{"compound": "KN3Si2", "space_group": "Cmc21", "method": "DFT-r2SCAN", "static εr": 8.4}
{"compound": "Zr3S", "space_group": "Cmcm", "method": "DFT-r2SCAN", "heat of formation [eV atom⁻¹]": -0.91}
{"compound": "C40 niobium disilicide", "method": "DFT-r2SCAN", "London magnetic penetration depth of the defect-free crystal (r2SCAN plus any SOC correction) [nm]": 66, "ξ0 (clean limit, r2SCAN + any SOC correction) [nm]": 2064, "λ⟨ω²⟩ (r2SCAN, with any SOC correction) [meV²]": 366, "logarithmically averaged phonon energy ħω_log [meV]": 28.5}
{"compound": "Ca3Ge4Zn4", "space_group": "Immm", "method": "DFT-r2SCAN", "ratio of the second-largest to the largest principal plasma energy": 0.60, "solar absorption efficiency of a flat surface [%]": 48, "light transmittance τv of a layer of thickness 10 nm under daylight illumination [%]": 14, "Q_LSP (−ε′/ε″) at 633 nm": 0.00, "reflectivity at 633 nm [%]": 53, "difference in reflectivity between polarization directions at a wavelength of 633 nm [points]": 13}
{"compound": "BaRh2Zn3", "space_group": "P6/mmm", "method": "DFT-r2SCAN", "bulk elastic modulus [GPa]": 93}
{"compound": "O5RbTaTi", "space_group": "Pnma", "method": "G0W0@r²SCAN (with r²SCAN's spin-orbit coupling added)", "theoretical lowest direct energy gap at the G0W0 level including spin–orbit interaction [eV]": 5.51, "theoretical difference between the direct and fundamental band gaps (G0W0+SOC) [eV]": 0.15}
{"compound": "AgInTe4Zn2", "space_group": "I-42m", "method": "DFT-HSE06", "theoretical Eg (direct) [eV]": 1.53}
{"compound": "MgZn2P2", "space_group": "P-3m1", "system": "temperature: 300", "method": "DFT-PBEsol", "c-axis lattice thermal conductivity at 300 K (BTE, PBEsol) [W/m·K]": 2.93}